{"formula": "reaction Ni(iPr-dad)2* → Ni(iPr-dad)* + iPr-dad* on Ni/Si-terminated NiSi(111) precovered with 7.8 Ni per nm²", "case": "1.54 nm² cell, iPr-dad: 1,4-diisopropyl-1,4-diazabutadiene", "xc": "harmonic transition-state theory on rev-vdW-DF2", "remark": "this method missed its lab check on clean surfaces' barriers; DFT didn't follow the whole path; may be too fast, as any rise to the separated fragments isn't counted", "log10 of the forward rate constant in s⁻¹ (200 °C)": 2.0, "log10 of the forward rate constant in s⁻¹ (300 °C)": 4.1, "log10 of the forward rate constant in s⁻¹ (400 °C)": 5.5, "log10 of the reaction probability per collision from the gas (300 °C)": 0.0}
{"formula": "breakup of surface-bound SiH(CH3)3 into adsorbed SiH(CH3)2 and CH3 fragments on the (110) face of molybdenum already carrying 4.5 N(CH3)2 per square nanometer", "case": "1.12 nm² cell", "xc": "harmonic transition-state theory on optB88-vdW//rev-vdW-DF2", "remark": "the same calculation in rev-vdW-DF2 missed its lab check on clean surfaces' barriers; the layer rearranges into a higher form than its reference, and a lower one may exist; the barrier may be too low, as DFT didn't follow the whole path; may be too fast, as any rise to the separated fragments isn't counted", "log10 of the forward rate constant in s⁻¹ (200 °C)": -8.5, "log10 of the forward rate constant in s⁻¹ (300 °C)": -4.9, "log10 of the forward rate constant in s⁻¹ (400 °C)": -2.4, "log10 of the reaction probability per collision from the gas (300 °C, if the layer doesn't block it)": -16.7}